Calculated properties

Task: estimate the PET-MAD-S 1.6 (machine-learned potential) result for monoclinic Sn2Si2Ge3C (Cm) (remark: doubtful: the cell and its end members may not have kept one structure).
Answer: ΔH_mix relative to SnSiGe2 (Imm2) and SnSiC2 (Imm2) 162.7 meV atom⁻¹

Task: estimate the PBE result for Sn2Si2GeC3 (Cm) (remark: doubtful: the cell and its end members may not have kept one structure).
Answer: ΔH_mix relative to SnSiGe2 (Imm2) and SnSiC2 (Imm2) -13.71 meV atom⁻¹